Calculated properties

Si5C3 (P-4m2), at 3 GPa by HSE → calculated band gap E$_{g}$ 0.00 eV